Crystal & Space group & Case & Theory & Remark & Result \\
\hline
fluorinated m-HfO2(-111) slab with F coverage of 18.3 nm⁻² & - & one impact of a neutral 50 eV Ar atom, angle of incidence 75° (normal = 0°), 0.66 Å from F 1.8 Å above the top and 1.29 Å from F 1.0 Å above the top, 0 K, depth below the topmost host atom, negative for positions above it & r2SCAN molecular dynamics & one trajectory, not a mean & distance from the projectile to its nearest atom (at 0.8 fs) 3.25 Å; distance from the projectile to its nearest atom (at 5 fs) 2.86 Å; distance from the projectile to its nearest atom (at 9.2 fs) 2.58 Å; distance from the projectile to its nearest atom (at 13.4 fs) 2.46 Å; distance from the projectile to its nearest atom (at 17.6 fs) 2.51 Å; distance from the projectile to its nearest atom (at 21.8 fs) 2.73 Å \\
surface reaction ZrBr4* + SiH3* → ZrBr3* + SiH3Br* on an Si-terminated (021) slab of ZrSi2 (axes c < a < b) & - & - & harmonic transition-state theory on optB88-vdW//rev-vdW-DF2 & the same calculation in rev-vdW-DF2 missed its lab check on barriers; the saddle is only one stage's, and another may be higher; a lower path, on which other bonds change too, may exist; the barrier may be too low, as DFT didn't follow the whole path; DFT didn't follow the whole path & log10 of the forward rate constant in s⁻¹ (200 °C, per site at unit coverages) -3.0; log10 of the forward rate constant in s⁻¹ (300 °C, per site at unit coverages) -0.2; log10 of the forward rate constant in s⁻¹ (400 °C, per site at unit coverages) 1.8; log10 of the backward rate constant in s⁻¹ (300 °C, per site at unit coverages) 6.5 \\
zinc oxide & P63mc, No. 186 & wurtzite, [2-1-10] tension at a fixed hydrostatic pressure of 8 GPa, other stress components relaxed, stress and strain relative to the hydrostatic state & r2SCAN & - & shortest Zn-O distance (among the unstrained crystal's neighbours, at the highest stress) 1.96 Å; longest Zn-O distance (among the unstrained crystal's neighbours, at the highest stress) 1.98 Å \\
gas-phase dissociative ionization e⁻ + Hf(SiH3)(NMe2)3 → Hf(NMe2)3 + SiH3⁺ + 2 e⁻ & - & - & ωB97M-V//ωB97X-D3(BJ) & not checked against measurements & thermochemical threshold energy at 0 K 11.18 eV \\
gaseous Sm(C2H12B2N)3(thf) (C2H12B2N has SMILES [BH3-][N+]([BH3-])(C)C) & - & from the crystal with space group Pca21, 8 formula units per primitive cell & rev-vdW-DF2 & - & dipole moment 4.28 D; mean Sm-O bond length 2.515 Å; mean Sm-B bond length 2.826 Å \\
a-Ta2O5 (4.7 OH/nm²) & - & surface O atom (bonded to H and Ta, and to Hf of the adsorbate; level with the adsorbate-free surface's top heavy atom) beside the adsorbed product of the step O-H* + O-Hf(NMe2)3* → (O)2Hf(NMe2)2* + HNMe2 (earlier: Hf(NMe2)4 binds at O-H and loses NMe2 as HNMe2), 0.79 nm⁻² coverage & r2SCAN+rVV10 & one small patch, and a learned potential made the glass; the surface is metastable, as it has a lower form; the product may have lower forms & bond length O-H 0.96 Å; bond length O-Ta 2.09 Å; bond length O-Hf (to the adsorbate) 2.18 Å \\
gaseous RhH2(hfac)(CO)2 & - & hfac: hexafluoroacetylacetonate & ωB97X-D3(BJ) & - & dipole moment 2.42 D \\
the gas-phase dissociative electron attachment e⁻ + AcOnBu → nBu⁻ + OAc & - & parent molecule: butyl acetate & CCSD(T)//ωB97X-D3(BJ) & not checked against measurements & thermochemical threshold energy at 0 K 3.84 eV \\
coherent epitaxial film of Al0.25Ga0.75N on the (0001) surface of GaN & - & Ga atom (bonded to 3 N at 1.96 to 2.01 Å; 1.9 Å from the defect's centre; 1.6 Å into the Al0.25Ga0.75N from the interface at the Ga face (0001) of GaN) at an N vacancy (charge 0; spin moment 1 μB; 1.0 Å into the Al0.25Ga0.75N from the interface at the Ga face (0001) of GaN) in a stack & PBEsol ΔSCF on HSE06 geometries & atoms' shifts narrowly missed their lab check; one small model of the interface; the alloy is an ordered stand-in & initial-state part of the Ga 2p shift (relative to the same atom without the defect) 0.35 eV; final-state (screening) part of the Ga 2p shift (relative to the same atom without the defect) -0.57 eV \\
cubic gallium phosphide & - & S-Cd pair (S_P–Cd_Ga), charge-state-specific ground-state geometry & DD-r2SCAN & not checked against measurements & lowest principal value of the elastic dipole (positive if it expands the crystal) (charge 0) 4.7 eV; middle principal value of the elastic dipole (positive if it expands the crystal) (charge 0) 5.6 eV; highest principal value of the elastic dipole (positive if it expands the crystal) (charge 0) 5.6 eV \\
acetylacetone (enol) adsorbed on fluorinated MgO(111), with 13.1 bridging F per nm² & - & molecular adsorption, coverage 1.09 nm⁻² & HSE06-D3//r2SCAN+rVV10 & not checked against measurements & adsorption energy (negative if bound) -0.62 eV \\
a-In-Zn-O (cation ratio In:Zn = 1:3) & - & O atom (bonded to 2 In and 2 Zn; 2.52 Å from the defect) at an O vacancy (charge +2; the missing O was bonded to 1 In and 4 Zn; nearest metals Zn at 2.0 Å, Zn at 2.1 Å, Zn at 2.3 Å, In at 2.4 Å and Zn at 3.0 Å) & HSE06 on r2SCAN geometries & such values missed their lab check; a learned potential made the glass; includes a lasting rearrangement of the glass & quadrupole coupling C_Q of ¹⁷O 2.80 MHz \\
2H-aluminum nitride & - & vacancy-Hf pair (V_N–Hf_Al), charge +1, spin 1/2, about Cs symmetry, nucleus: Al with 4 N at 1.87 to 1.90 Å, 3.28 Å from the atom with the most spin, mean of 2 alike & r2SCAN on HSE06 geometries & - & quadrupole coupling eQVzz/h of ²⁷Al -2.66 MHz; net spin on the atom (in its Voronoi cell) 0.003 electrons \\
bare Co(0001) & - & reaction MoCl5 → MoCl4* + Cl* (dissociative adsorption), 0.84 nm² cell & RPBE//r2SCAN+rVV10 & r2SCAN+rVV10 missed its lab check on barriers; a higher saddle may lie on the way; a lower path may exist; its electronic state is in doubt; the saddle covers only a later part of the step; the saddle covers only part of the step; the saddle may be that of another motion & reverse barrier 0.22 eV \\
amorphous In-Ga-Zn-O (In:Ga:Zn = 5:1:6) & - & Zn atom (bonded to 4 O at 1.89 to 2.04 Å), pristine, quenched model 7 & r2SCAN with semicore states & such values missed their lab check; a learned potential made the glass & quadrupole coupling C_Q of ⁶⁷Zn 20.7 MHz \\
H-terminated Si(110) (one H per surface Si atom) & - & etch step (*Si)(*SiH)2SiI + HI(g) → (*SiH)2SiI2 + *SiH (HI breaking the Si-Si back bond), 1.25 nm² supercell & transition-state theory on HSE06-D3(BJ)//r2SCAN+rVV10 with a ωB97M-V cluster correction & r2SCAN+rVV10 missed its lab check on barriers & log10 of the rate of crossing the barrier in s⁻¹ (from the gas at 1 Torr, per free site, 25 °C) -41.1; log10 of the rate of crossing the barrier in s⁻¹ (from the gas at 1 Torr, per free site, 250 °C) -22.1; log10 of the rate of crossing the barrier in s⁻¹ (from the gas at 1 Torr, per free site, 600 °C) -11.8; log10 of the rate constant of crossing the barrier in s⁻¹ (from the adsorbed state, 25 °C) -34.8; log10 of the rate constant of crossing the barrier in s⁻¹ (from the adsorbed state, 250 °C) -14.5 \\